Calculated properties

1. one titanium atom per cell adsorbed on CsCl-type RuAl(110), surface area per cell: 101 Å²: PBEsol + Boltzmann transport (remark: the same calculation in r2SCAN missed its lab check on pure metals) degree of diffuse electron scattering, 1 - p (0 when purely specular) 0.622, Δρ·d per surface, thick-film limit, averaged over current directions 6.76 μΩ cm nm, Δρ·d per surface, thick-film limit, I ∥ [001] 2.56 μΩ cm nm, Δρ·d per surface, thick-film limit, I ∥ [1-10] 10.97 μΩ cm nm, effective diffuse-scattering area per defect 20.3 Å², resistivity-thickness product increment from surface defects, per unit areal density (1 nm⁻²), referenced to the clean surface 2.21 μΩ cm nm
2. L10 TiAl(111) under a thin melt-quenched TiN layer, 43×10¹⁴ atoms/cm² in the layer, 2-sample average, 111 Å² lateral cell: r2SCAN + Boltzmann transport (remark: this method missed its lab check on pure metals; a learned potential made the layer; so thin a layer can crystallize, which makes the result depend on the cell; a lower electronic state was found but not used) degree of diffuse electron scattering, 1 - p (0 when purely specular) 0.862, Δρ·d per surface, thick-film limit, averaged over current directions 15.73 μΩ cm nm, Δρ·d per surface, thick-film limit, I ∥ [1-10] 12.11 μΩ cm nm, Δρ·d per surface, thick-film limit, I ∥ [11-2] 19.34 μΩ cm nm
3. one fluorine atom per cell adsorbed on MnP-type PdSi(010), surface area per cell: 137 Å²: r2SCAN + Boltzmann transport (remark: this method missed its lab check on pure metals) degree of diffuse electron scattering, 1 - p (0 when purely specular) 0.624, Δρ·d per surface, thick-film limit, averaged over current directions 14.34 μΩ cm nm, Δρ·d per surface, thick-film limit, I ∥ [100] 11.84 μΩ cm nm, Δρ·d per surface, thick-film limit, I ∥ [001] 16.83 μΩ cm nm, effective diffuse-scattering area per defect 24.1 Å², resistivity-thickness product increment from surface defects, per unit areal density (1 nm⁻²), referenced to the clean surface 5.53 μΩ cm nm
4. fcc rhodium (111) surface beneath a thin melt-quenched layer of SiO2, 39×10¹⁴ atoms/cm² in the layer, 2-sample average, 100 Å² lateral cell: r2SCAN + Boltzmann transport (remark: this method missed its lab check; a learned potential made the layer) degree of diffuse electron scattering, 1 - p (0 when purely specular) 0.895, surface-scattering contribution to the resistivity–thickness product per surface, thick-film limit 4.64 μΩ cm nm
5. L12 Al3Zr(111) with one adsorbed H atom per cell, 116 Å² surface cell: LAK + Boltzmann transport (remark: the same calculation in r2SCAN missed its lab check on pure metals; a wider cell would probably scatter more) degree of diffuse electron scattering, 1 - p (0 when purely specular) 0.522, surface-scattering contribution to the resistivity–thickness product per surface, thick-film limit 9.17 μΩ cm nm, effective diffuse-scattering area per defect 3.8 Å², resistivity-thickness product increment from surface defects, per unit areal density (1 nm⁻²), referenced to the clean surface 0.66 μΩ cm nm
6. MnP-type RhSi(010) roughened by a half-monolayer strip of its own atoms between two straight steps, steps spaced roughly 12.8 Å apart, supercell area A = 142 Å²: r2SCAN + Boltzmann transport (remark: this method missed its lab check on pure metals) degree of diffuse electron scattering, 1 - p (0 when purely specular) 0.808, Δρ·d per surface, thick-film limit, averaged over current directions 160.97 μΩ cm nm, thick-film resistivity increase times thickness per surface for current along [100], parallel to the steps 274.72 μΩ cm nm, single-surface contribution to Δρ·d in a thick film with [001] current transverse to the steps 47.10 μΩ cm nm
7. CsCl-type RhAl(110) with surface roughness modeled by 0.5 monolayer of host atoms added at random lattice positions, sample-averaged (N = 2), 100 Å² surface area per cell: PBEsol + Boltzmann transport (remark: the same calculation in r2SCAN missed its lab check on pure metals; a wider cell would probably scatter more) degree of diffuse electron scattering, 1 - p (0 when purely specular) 0.569, Δρ·d per surface, thick-film limit, averaged over current directions 15.75 μΩ cm nm, Δρ·d per surface, thick-film limit, I ∥ [001] 22.08 μΩ cm nm, Δρ·d per surface, thick-film limit, I ∥ [1-10] 9.45 μΩ cm nm
8. fcc rhodium (100) surface with one adsorbed fluorine atom per cell, surface area per cell: 116 Å²: PBEsol + Boltzmann transport (remark: the same calculation in r2SCAN missed its lab check) degree of diffuse electron scattering, 1 - p (0 when purely specular) 0.489, surface-scattering contribution to the resistivity–thickness product per surface, thick-film limit 3.28 μΩ cm nm, effective diffuse-scattering area per defect 12.5 Å², resistivity-thickness product increment from surface defects, per unit areal density (1 nm⁻²), referenced to the clean surface 0.84 μΩ cm nm